Computed values

## Al6C3N2 [R-3m, No. 166]
MACE-MPA-0 (machine-learned potential) results
bulk modulus: 189 GPa

## Ti2Co3Ag2 [R3m, No. 160]
GGA-PBEsol results
energy of formation: 0.18 eV per atom

## Ba2SrZr2TiO9 [P-3m1, No. 164], constrained to the Ba2SrZr2PbO9 lattice
SCAN results
hole mass (harmonic mean over directions): 1.317 m_e

## CrAlF6 [P4/mmm, No. 123], ordered P4/mmm structure with 67% unlike-atom pairs
r²SCAN results
calculated band gap: 2.26 eV

## InGa2AlP4 [P-42m, No. 111]
HSE results
bulk modulus: 83 GPa

## RuFe2ZnC [P4/mmm, No. 123], +1.2% strain applied along the [001] axis
mBEEF results
net moment: 0.84 μB per atom

## Ca2Al3GaSe8 [Pm, No. 6]
GGA-PBEsol results
energy of formation: -1.14 eV per atom

## ScAl2Ga6 [P6/mmm, No. 191]
LAK results
density of states within about 0.2 eV of the Fermi level: 0.381 states/eV per atom